amorphous In-Zn-O with In:Zn = 5:1, In atom (with a share of the trapped electrons; neighbours O at 2.19, 2.24, 2.28 and 2.38 Å; nearest metal In at 2.81 Å; 2.91 Å from the defect) at interstitial H (charge -1; as a hydroxyl; nearest metals Zn at 2.4 Å, In at 2.6 Å, In at 2.9 Å, In at 3.0 Å and In at 3.0 Å)
functional: r2SCAN ΔSCF
remark: not checked against measurements; a learned potential made the glass; the structure isn't a minimum in HSE06; it may ionize in a larger cell; metals trap two of the electrons, and in HSE06 such forms are almost never as stable as charge +1; includes a lasting rearrangement of the glass; without the cell's charged background, about 0.2 eV higher per unit of positive charge
In 3d XPS binding energy shift vs. the mean over In atoms in the defect-free film: 0.02 eV

amorphous SiO2 on amorphous InGaZnO4, In atom (bonded to 4 O at 1.98 to 2.32 Å; 2.9 Å from the defect's centre; 1.6 Å into the amorphous SiO2 from the interface) at an O vacancy with added N (charge +5; 0.5 Å into the amorphous InGaZnO4 from the interface) in a stack
functional: PBEsol ΔSCF on HSE06 geometries
remark: atoms' shifts narrowly missed their lab check; one small model of the interface; includes a wider rearrangement of the stack; an unsure alignment; atoms move off their sites; the passivant doesn't stay bonded at the defect
In 3d BE shift vs. the same atom without the defect: 1.85 eV
initial-state part of the defect-induced In 3d BE shift (same atom, with vs. without the defect): 1.78 eV
contribution of final-state screening to the indium 3d XPS shift compared with the same atom without the defect: 0.07 eV

amorphous In-Zn-O with In:Zn = 2:1, In atom (with a share of the trapped electrons; neighbours O at 2.05, 2.12 and 2.35 Å; nearest metal In at 2.77 Å; 2.67 Å from the defect) at interstitial H (charge -1; as a hydroxyl; nearest metals Zn at 2.4 Å, Zn at 2.5 Å, In at 2.7 Å, In at 2.8 Å and In at 3.0 Å)
functional: HSE06 ΔSCF on r2SCAN geometries
remark: not checked against measurements; a learned potential made the glass; metals trap two of the electrons, and in HSE06 such forms are almost never as stable as charge +1; includes a lasting rearrangement of the glass; without the cell's charged background, about 0.2 eV higher per unit of positive charge
In 3d XPS binding energy shift vs. the mean over In atoms in the defect-free film: 0.02 eV

amorphous 10:1:1 indium-gallium-zinc oxide, In atom (neighbours O at 2.08, 2.10, 2.17, 2.18, 2.26 and 2.27 Å; nearest metal Zn at 3.01 Å; 2.6 Å from the defect) at interstitial H (charge +1; as a hydroxyl; nearest metals In at 2.6 Å, In at 2.6 Å, Zn at 2.7 Å, In at 2.8 Å and In at 3.3 Å)
functional: r2SCAN ΔSCF
remark: not checked against measurements; a learned potential made the glass; without the cell's charged background, about 0.2 eV higher per unit of positive charge
In 3d XPS binding energy shift vs. the mean over In atoms in the defect-free film: -0.25 eV

amorphous In-Zn oxide (In:Zn = 1:1), metal with a share of the trapped electrons at an O vacancy holding one H (charge -1; with two electrons trapped on metals)
functional: r2SCAN ΔSCF
remark: not checked against measurements; a learned potential made the glass; without the cell's charged background, about 0.2 eV higher per unit of positive charge; most sites may ionize in a larger cell; some sites aren't minima in HSE06; most sites are probably less stable than at charge +1
avg. ΔBE(In 3d) (20 In sites, vs. mean In BE of the defect-free film): -0.43 eV
minimum In 3d core-level binding-energy shift over 20 In sites (relative to the In mean in the defect-free film): -0.86 eV
In 3d core-level binding energy shift relative to the In average in the defect-free film (maximum over 20 sites where the atom is In): 0.03 eV
In 3d ⟨ΔE_b⟩ over the 10 sites with bonds to 4 O (zero at the mean In binding energy of the film without defects): -0.43 eV
In 3d ⟨ΔE_b⟩ over the 4 sites with bonds to 5 O (zero at the mean In binding energy of the film without defects): -0.48 eV

amorphous 3:2:1 indium-gallium-zinc oxide, In atom (with a share of the trapped electrons; neighbours O at 2.11, 2.12, 2.21, 2.48 and 2.48 Å; nearest metal In at 3.02 Å; 4.49 Å from the defect) at an O vacancy holding one H (charge -1; as H on metal; the missing O was bonded to 2 In, 1 Ga and 1 Zn; nearest metals Zn at 1.8 Å, Ga at 2.0 Å, In at 2.2 Å, In at 2.6 Å and In at 3.3 Å)
functional: LAK ΔSCF on r2SCAN geometries
remark: not checked against measurements; a learned potential made the glass; it may ionize in a larger cell; metals trap two of the electrons, and in HSE06 such forms are almost never as stable as charge +1; includes a lasting rearrangement of the glass; without the cell's charged background, about 0.2 eV higher per unit of positive charge
In 3d XPS binding energy shift vs. the mean over In atoms in the defect-free film: -0.60 eV

amorphous 2:3:1 indium-gallium-zinc oxide, In atom (with a share of the trapped electrons; neighbours O at 2.18, 2.25, 2.25, 2.37 and 2.42 Å; nearest metal Ga at 2.65 Å; 5.7 Å from the defect) at interstitial H (charge -1; as a hydroxyl; nearest metals Ga at 2.3 Å, Ga at 2.4 Å, In at 2.7 Å, In at 2.8 Å and In at 3.0 Å)
functional: r2SCAN ΔSCF
remark: not checked against measurements; a learned potential made the glass; metals trap two of the electrons, and in HSE06 such forms are almost never as stable as charge +1; includes a lasting rearrangement of the glass; without the cell's charged background, about 0.2 eV higher per unit of positive charge
In 3d XPS binding energy shift vs. the mean over In atoms in the defect-free film: -0.02 eV

amorphous In-Ga oxide (In:Ga = 1:1), metal with a share of the trapped electrons at an O vacancy (charge 0)
functional: LAK ΔSCF on r2SCAN geometries
remark: not checked against measurements; a learned potential made the glass; some sites may ionize in a larger cell; some sites aren't minima in HSE06; some sites include a lasting rearrangement of the glass
avg. ΔBE(In 3d) (31 In sites, vs. mean In BE of the defect-free film): -0.32 eV
minimum In 3d core-level binding-energy shift over 31 In sites (relative to the In mean in the defect-free film): -0.87 eV
In 3d core-level binding energy shift relative to the In average in the defect-free film (maximum over 31 sites where the atom is In): 0.18 eV
In 3d XPS BE shift variability between sites where the probed atom is In (1 SD, n = 31): 0.26 eV
In 3d ⟨ΔE_b⟩ over the 4 sites with bonds to 3 O (zero at the mean In binding energy of the film without defects): -0.16 eV
In 3d ⟨ΔE_b⟩ over the 20 sites with bonds to 4 O (zero at the mean In binding energy of the film without defects): -0.31 eV

amorphous 4:1:1 indium-gallium-zinc oxide, In atom (with a share of the trapped electrons; neighbours O at 2.14, 2.18, 2.19, 2.19 and 2.38 Å; nearest metal In at 2.79 Å; 2.05 Å from the defect) at an O vacancy (charge 0; the missing O was bonded to 4 In; nearest metals In at 2.0 Å, In at 2.1 Å, In at 2.5 Å, In at 2.7 Å and Ga at 3.4 Å)
functional: LAK ΔSCF on r2SCAN geometries
remark: not checked against measurements; a learned potential made the glass
In 3d XPS binding energy shift vs. the mean over In atoms in the defect-free film: -0.28 eV

amorphous In2O3, In atom (with a share of the trapped electrons; neighbours O at 2.05, 2.13 and 2.23 Å; nearest metal In at 3.00 Å; 4.37 Å from the defect) at interstitial H (charge -1; as a hydroxyl; nearest metals In at 2.3 Å, In at 2.6 Å, In at 2.7 Å, In at 2.9 Å and In at 3.0 Å)
functional: LAK ΔSCF on r2SCAN geometries
remark: not checked against measurements; a learned potential made the glass; metals trap two of the electrons, and in HSE06 such forms are almost never as stable as charge +1; includes a lasting rearrangement of the glass; without the cell's charged background, about 0.2 eV higher per unit of positive charge
In 3d XPS binding energy shift vs. the mean over In atoms in the defect-free film: 0.14 eV

amorphous 3:1:1 indium-gallium-zinc oxide, In atom (with a share of the trapped electrons; neighbours O at 2.13, 2.19, 2.19 and 2.22 Å; nearest metal In at 3.01 Å; 1.68 Å from the defect) at an O vacancy (charge 0; the missing O was bonded to 3 In; nearest metals In at 1.7 Å, In at 1.9 Å, In at 2.0 Å, In at 3.6 Å and Zn at 3.7 Å)
functional: r2SCAN ΔSCF
remark: not checked against measurements; a learned potential made the glass
In 3d XPS binding energy shift vs. the mean over In atoms in the defect-free film: -0.08 eV

amorphous 1:1:2 indium-gallium-zinc oxide, In atom (with a share of the trapped electrons; neighbours O at 2.15, 2.24, 2.32 and 2.33 Å; nearest metal Zn at 2.67 Å; 1.89 Å from the defect) at an O vacancy with one H 3.7 Å away (charge -1; as H on metal; the missing O was bonded to 2 Ga and 1 Zn; the metals nearest to the vacant site are Zn at 1.4 Å, In at 1.9 Å, Zn at 2.3 Å, Ga at 3.0 Å and Zn at 3.3 Å)
functional: r2SCAN ΔSCF
remark: not checked against measurements; a learned potential made the glass; metals trap two of the electrons, and in HSE06 such forms are almost never as stable as charge +1; without the cell's charged background, about 0.2 eV higher per unit of positive charge
In 3d XPS binding energy shift vs. the mean over In atoms in the defect-free film: -0.41 eV

amorphous 2:1:1 indium-gallium-zinc oxide, In atom (neighbours O at 2.07, 2.14, 2.16 and 2.20 Å; H at 1.80 Å; nearest metal Ga at 3.03 Å; 1.8 Å from the defect) at an O vacancy holding two H (charge 0; as two H on metals; the missing O was bonded to 3 In; nearest metals In at 1.9 Å, In at 2.1 Å, In at 2.3 Å, In at 3.1 Å and Ga at 3.4 Å)
functional: r2SCAN ΔSCF
remark: not checked against measurements; a learned potential made the glass
In 3d XPS binding energy shift vs. the mean over In atoms in the defect-free film: 0.22 eV